Pt6InAl (No. 123) by GGA-PBEsol → volume 15 Å^3/atom
HfNbCN (No. 109) by r²SCAN+SOC → volume 12 Å^3/atom
NaK2AgO2 (No. 139) by r²SCAN+D3(BJ) → volume 21 Å^3/atom
Ni2PdS4 (No. 65) by GGA-PBEsol → volume 15 Å^3/atom
Pd4S (No. 114), +2.4% uniaxial strain along [100] by PET-OMat-S (machine-learned potential) → volume 15 Å^3/atom
AlGeO3 (No. 162) by MACE-MPA-0 (machine-learned potential) → volume 12 Å^3/atom
MgMnPt2 (No. 47), at 4.5 GPa by SevenNet-0 (machine-learned potential) → volume 15 Å^3/atom
Sc2ZrIn (No. 123), -1% biaxial strain in the (001) plane by GGA-PBEsol → volume 22 Å^3/atom
AuGe2SiP4 (No. 42) by r²SCAN → volume 20 Å^3/atom
Pd2ZnAl (No. 123) by LDA → volume 13 Å^3/atom
Sn5GeSi4 (No. 44) by HISS → volume 27 Å^3/atom
YAu2Sn (I4/mmm) by GGA-PBEsol → volume 21 Å^3/atom